With GGA-PBEsol, we obtain for Y-substituted perovskite SrZrO3 (1 Y_Zr + 1 H_i per 8 f.u.) (most stable configuration found, fully relaxed, P1 symmetry, pseudocubic a ≤ b ≤ c) (remark: not checked against measurements; the cell is polar, so this may be a frozen ferroelectric's response; includes local shifts around the defects) an ionic contribution to the polarization based on formal charges of 2.2 μC cm⁻².
Calculations on an Ag_Li center in trigonal LiNbO3 with DD-RSH-CAM yield a d_min(Ag–O), q = +1 of 2.12 Å, a displacement of Ag from the lattice site in charge state +1 of 0.03 Å, a d_min(Ag–O), q = 0 of 2.21 Å and a displacement of Ag from the lattice site in charge state 0 of 0.45 Å.
Calculations on acid hydrolysis of the Si-C bond of Si(OH)3-C2H5 by H3O⁺ in water (cluster model of an as-deposited or plasma-treated low-k film) (explicit solvation by 3 further H2O, 1 mol dm⁻³ etchant, direct mechanism involving no adduct, as an alternative to the lowest route found) with ωB97M-V/SMD//B3LYP-D4 (remark: this method missed its lab check; probably too high, as the hydronium must stay beside the bond) yield an overall free-energy barrier ΔG‡ (25 °C, largest climb from the reactants or any earlier minimum) of 184.2 kJ mol⁻¹.
Calculations on BAs in F-43m, No. 216 (under [100] uniaxial compressive stress) with r²SCAN yield a shortest B–As bond length at peak stress among bonds present in the unstrained crystal of 2.06 Å and a largest separation of initially neighbouring boron and arsenic atoms at the highest stress reached of 2.06 Å.
With r²SCAN, we obtain for Mn on Ga's site next to interstitial F in wurtzite GaN in P63mc (in its lowest form at each charge) (remark: not checked against measurements) a lowest principal value of the force dipole tensor at defect charge q = -1, Fermi level at the top of the valence band (positive when it dilates the crystal) of 8.0 eV, a middle principal elastic dipole moment at charge -1, Fermi level at VBM (sign convention: positive expands the crystal) of 10.7 eV and an elastic dipole tensor, max. principal value (q = -1, EF at VBM, > 0 for expansion) of 14.2 eV.
Calculations on vacancy-mediated Rh diffusion in NbAl3 in I4/mmm, No. 139 (substitutional on the Al site, paired with V_Al) with r²SCAN (remark: not checked against measurements; activation energies built on it missed their lab check) yield an in-plane migration barrier, (001) plane of 1.69 eV, an upper-bound activation energy for migration in three dimensions of 1.86 eV and a highest saddle-point energy for solute jumps, relative to the most stable solute–vacancy pair of 1.69 eV.
Calculations on a cyclopentadienyl (Cp) adlayer on Si/Ti-terminated Ti5Si3(0001) (simulation cell of 1.44 nm² in the surface plane) with rev-vdW-DF2 (remark: not checked against measurements; the program warned about an electronic state) yield a mean reaction energy per adsorbate for forming the adlayer from CH4(g) and H2(g), at 0.7 nm⁻² of 3.71 eV and a mean reaction energy per adsorbate for forming the adlayer from CH4(g) and H2(g), at 1.4 nm⁻² of 3.73 eV.
Calculations on Y impurity in Mo3Si in Pm-3n, No. 223 (chemical-potential range limited by precipitation of the pure elements or by vacancies forming spontaneously, without other compounds as competing phases) with PBEsol on r2SCAN geometries (remark: the same calculation in r2SCAN missed its lab check) yield an equilibrium activation energy Q for diffusion via Mo vacancies in the Mo-rich limit, measured from its lowest-energy site of 5.06 eV and an activation energy for Mo-vacancy-mediated diffusion at equilibrium under Si-rich conditions, referenced to the most stable site of 4.57 eV.
With RPBE//r2SCAN+rVV10, we obtain for the ligand transfer F* + Si(CH3)4 → CH3* + SiF(CH3)3, which hands CH3 to a top In atom (originally bonded to 3 O and 3 F) on fluorinated bixbyite In2O3(111), with 3.4 F per nm² (1.78 nm² cell) (remark: not checked against measurements; the reagent may bind far more strongly at the surface's O) a pre-reaction adsorption energy, negative for a bound state of 0.30 eV.
Calculations on H3PO4 attack on a Si(OH)3-OSi(OH)3 cluster representing SiO2 with Si–O bond rupture in aqueous medium (2 extra explicit H2O, [etchant] = 1 M, associative pathway) with LC-ωPBE-D3(BJ)/SMD//B3LYP-D4 (remark: this method missed its lab check) yield a ΔG(separated reactants → reactant complex) at 25 °C of 3.3 kJ mol⁻¹, a Gibbs free energy change at 25 °C from the separated reactants to transition state 1 (Si-O bond-forming step) of 43.5 kJ mol⁻¹, a ΔG of the first intermediate (adduct) vs. separated reactants at 25 °C of 38.9 kJ mol⁻¹, a ΔG of TS2 vs. separated reactants (H transfer, 25 °C) of 58.1 kJ mol⁻¹, a relative free energy at 25 °C of the adduct formed as the second intermediate, with the sum of the isolated reactants set to zero of 50.7 kJ mol⁻¹ and a G_rel of the 3rd TS (Si-O bond-breaking step, T = 25 °C, zero at isolated reactants) of 72.3 kJ mol⁻¹.
With r²SCAN, we obtain for GaSb (F-43m) with Hg replacing 3.12% of the Ga atoms (5.5×10²⁰ cm⁻³) (neutral dopants in a periodic supercell, lattice constants fixed at the undoped r2SCAN+rVV10 values, without SOC) (remark: not checked against measurements) a band velocity at the Fermi surface normalized to the undoped band's (corrected for the dopant array's band folding) of 0.99, a Bloch character of the unfolded band at the Fermi energy of 87 %, a proportion of the band's wavefunction weight on Hg sites at E = EF of 3.1 % and a replaced-atom character of the undoped band at the Fermi surface of 0.7 %.
With HSE, we obtain for the Hf_In–Li_Zn complex in InGaZnO4 in P2/m, No. 10 (Ga and Zn ordered in rows, charge +1, spin 1/2, on the In site with 6 O at a mean 2.19 Å, about C1 symmetry, nucleus: O with 2 Ga at 1.97 Å and 1 Li at 2.14 Å, with the most spin) a smallest-magnitude principal value of the ¹⁷O hyperfine tensor of 70.2 MHz, a principal component of A(¹⁷O) with the second-largest magnitude of 72.1 MHz, a ¹⁷O principal hyperfine coupling constant (largest in magnitude) of -300 MHz and a core-polarization contribution to the ¹⁷O isotropic hyperfine coupling constant of 106 MHz.
Calculations on the aqueous oxidation of the Si-As bond of SiH2(OH)-AsH2 (a cluster model of arsenic-doped silicon) by ClO⁻ (3 further explicit waters, etchant at 1 mol/L, an alternative to the lowest path found, multistep oxidation) with LC-ωPBE-D3(BJ)/SMD//B3LYP-D4 (remark: this method missed its lab check; only the oxidant's O transfer was searched, and its Cl transfer may be much faster) yield an overall free-energy barrier ΔG‡ (25 °C, largest climb from the reactants or any earlier minimum) of 67.6 kJ mol⁻¹.
With spin-polarized r2SCAN+rVV10 on geometries relaxed without spin, we obtain for a wurtzite ZnO(0001) film sandwiched between V-terminated VN(111) electrodes under short-circuit conditions (film: 8 cation layers, single domain, electrodes: rock-salt VN strained to film) (remark: the same calculation in HSE06 missed its lab check; an electrode reconstructed; an interface reacted; carriers spilled into the film in r2SCAN+rVV10, so barriers and fields reflect a pinned band edge, not the interface) an electron Schottky barrier height with polarization pointing away from the interface of -1.04 eV, an electron injection barrier at the electrode to which the polarization points of 0.24 eV, a depth of the valence-band maximum below the electrode Fermi level (P away from the interface) of 2.22 eV and a Schottky barrier for holes ΦBp (P toward the contact) of 0.94 eV.
Calculations on an N atom (in C8H26HfN4; bonded to H, 2 C and Hf; donating an H bond to O; one of 2 alike) of reacted Hf(NMe2)4 (turned into C8H26HfN4 (with H2 from the slab, on O)) on AlN(0001), with OH on three in four of the top Al atoms and H2O on the rest (coverage 1.00 per nm²) with HSE06 ΔSCF on r2SCAN+rVV10 geometries (remark: not checked against measurements; the slab has an unscreened polarization field; the surface is metastable, as it has a lower form; other products may be lower) yield a N 1s core-electron binding energy shift (ΔCEBE) relative to N coordinated by 2 C and one Hf in the free TDMAH molecule of 2.33 eV.
Calculations on the product-side complex on the gas-phase ligand-exchange pathway from PtCl2(CO)2 + In(CH3)3 to Pt(CH3)Cl(CO)2 + In(CH3)2Cl (2S+1 = 1) with r2SCAN-D4//ωB97X-D3(BJ) (remark: not checked against measurements) yield a H − H(separated reactants) at 298 K of -158.9 kJ mol⁻¹.
Calculations on gaseous SnMe3(vinyl) (name: trimethyl(vinyl)tin) with G0W0@ωB97X-D3(BJ)//ωB97X-D3(BJ) yield a binding energy of occupied level 1, counted from the highest, with levels of like energy grouped of 9.7 eV.
With HSE, we obtain for Ti on Si's site next to interstitial C in 4H-SiC in P63mc (4H polytype, charge +1, spin 1/2, on the quasi-cubic site of Si, about Cs symmetry, nucleus: C with 3 Si at 1.84 to 1.86 Å and 1 Ti at 2.02 Å, 2.89 Å from the atom with the most spin) (remark: this charge is never the stable one) a principal ¹³C hyperfine coupling constant of smallest magnitude of -1.69 MHz, an intermediate-magnitude principal value of the ¹³C hyperfine tensor of -1.83 MHz, a principal ¹³C hyperfine coupling constant of largest magnitude of 15.1 MHz and a core polarisation term of the ¹³C isotropic HFCC of -4.69 MHz.
Calculations on V migration by the vacancy mechanism in NiAl in Pm-3m (on Al's site, paired with a vacancy of Al) with optB86b-vdW on r2SCAN geometries (remark: the same calculation in r2SCAN missed its lab check) yield a diffusion activation energy at constant vacancy concentration of 2.07 eV.
Calculations on [Mn(C2H5O7P2)(H2O)4]⁻ = [Mn(C2H4O7P2)(H2O)4]²⁻ + H⁺ (aqueous) (ligand, in any protonation state: 1-hydroxyethane-1,1-diphosphonate) with r2SCAN-D4/SMD//B3LYP-D4 with no outer waters and a literature proton hydration energy (remark: the same calculation in ωB97M-V/SMD missed its lab check; the method's mean absolute error on like measurements is 4.0 log units) yield an ionisation constant pKa at 25 °C of 9.4.
With HSE06 ΔSCF on r2SCAN+rVV10 geometries, we obtain for a Si atom (bonded to 2 H and 2 N, and to O of the surface) of intact adsorbed SiH2(NMe2)2 on clean α-Al2O3(0001) surface (surface concentration Γ = 0.73 nm⁻²) (remark: not checked against measurements; partly dissociated, with a bond stretched by over 18%; a bond of the surface opens) a core-level Si 2p3/2 binding-energy shift (relative to Si bonded to 2 H and 2 N in gaseous SiH2(NMe2)2) of 0.27 eV.
With LAK on r2SCAN geometries, we obtain for a Ga atom (bonded to 4 O; 3.72 Å from the defect) at an O vacancy (charge 0; the missing O was bonded to 3 Ga; nearest metals Ga at 1.4 Å, Ga at 1.5 Å, Ga at 2.8 Å, Ga at 3.4 Å and Ga at 3.6 Å) in gallium zinc oxide (amorphous, 2 Ga per 1 Zn) (remark: such values missed their lab check; a learned potential made the glass; includes a lasting rearrangement of the glass) a ⁷¹Ga quadrupole coupling constant (C_Q) of 14.3 MHz.
Calculations on the band of the rock of CH3 bonded to Si (mixed with the antisymmetric Si-C stretch of CH3 bonded to Si; the 2nd highest in wavenumber of 3 such; 2 modes per cell) at the reacting site after the step SiMe3(NMe2) → SiMe3* + NMe2* on Mo(110), with half a layer of O in threefold hollows (2×1) (1.1 nm² cell) with GGA-PBEsol (remark: such values missed their lab check in r2SCAN+rVV10; the product may have lower forms) yield an intensity-weighted ⟨ν̃_harm⟩ of 738 cm⁻¹.
Calculations on SiMe3Cl adsorbed on bare WC(0001), ending in W (undissociated, 1.14 molecules/nm²) with rev-vdW-DF2 (remark: the same calculation in r2SCAN+rVV10 missed its lab check; at best metastable, as a reacted form is lower in r2SCAN+rVV10) yield an Ead (negative values indicate attraction to the surface) of -0.68 eV.
Calculations on the elementary step AlH(CH3)2* → AlH(CH3)* + CH3* on Al3Sc(111) (Al/Sc termination) precovered with 5.2 I per nm² (simulation cell of 1.16 nm² in the surface plane) with optB88-vdW//rev-vdW-DF2 (remark: the same calculation in rev-vdW-DF2 missed its lab check on clean surfaces' barriers; only an estimate, as no saddle converged) yield a reverse Ea relative to isolated adsorbed products of 0.90 eV and a transition-state energy referenced to the vapour-phase reactant of -0.33 eV.
Calculations on a Zn atom (bonded to 4 O at 1.92 to 2.09 Å) in indium zinc oxide (amorphous, 1 In per 1 Zn) (non-defective cell, melt-quench realization 7) with r2SCAN with semicore states (remark: such values missed their lab check; a learned potential made the glass; the sign means little, as η is near 1) yield a ⁶⁷Zn quadrupole coupling constant (C_Q) of -23.5 MHz.
With RPBE//r2SCAN+rVV10, we obtain for the reaction N(surface) + H2O(g) + 1/2 H2(g) → O(surface) + NH3(g) on initially bare ZrN(100) after substitution of 7.2 N/nm² by O (lateral cell area of 0.84 nm²) (remark: not checked against measurements) a mean energy change of the reaction on going from zero to this coverage of -0.10 eV and an average reaction energy from 4.8 per nm² to this coverage of 0.11 eV.
With LAK on r2SCAN geometries, we obtain for diamond (Fd-3m) with Sb on 1.56% of the C sites (2.8×10²¹ cm⁻³) (periodic array of neutral dopants, at the undoped r2SCAN lattice, no spin-orbit coupling) (remark: the same calculation in HSE06 missed its lab check) a computed dopant-induced band-gap change ΔEg between host-derived band edges of -0.366 eV.
With ωB97M-V/SMD//B3LYP-D4, we obtain for the second intermediate in the aqueous cleavage of the Si-Si bond of SiHF-Si on an edge of a ten-atom cage cut from silicon and capped with H, as on a (100) face (a cluster model of silicon) by NH2O⁻ (3 further explicit waters, etchant at 1 mol/L, associative path; at this point: adduct) a WBI of the Si–Si bond to the leaving group of 0.64, an IAO atomic charge at the Si centre of 1.12 e and a q_IAO(leaving Si) of -0.14 e.
Calculations on a V_O center in wurtzite BeO in P63mc, No. 186 (spin state with total moment 0 μB for defect charge -2 and 1 μB for defect charge -3) with HSE (remark: one charge is never the lowest (negative U)) yield a triple acceptor level (2−/3−) above Ev of 8.89 eV and a triple acceptor level (2−/3−) below Ec of 0.67 eV.
Calculations on Cu at an Ta site in a-TaB2 (averaged over the different sites) with PBEsol on r2SCAN geometries (remark: not checked against measurements; a learned potential made the glass; some hops end in hardly any well; some hops differ from the host atom's; only 2 sites gave a value; sites were chosen for an easy hop of the host's atom) yield a ΔQ relative to Ta self-diffusion (ΔEm − Eb, vacancy mechanism, Eb > 0 for attraction) of -1.99 eV.
Calculations on an I atom (bonded to 3 W of the surface) of reacted HI (split into I (on W) and H (on W)) on bare W(110) surface (surface concentration Γ = 0.88 nm⁻²) with RPBE ΔSCF on r2SCAN+rVV10 geometries (remark: not checked against measurements; other products may be lower) yield an I 3d5/2 BE shift (after adding the work function of the surface without adsorbates, reference: I attached to H in HI vapor) of -2.54 eV.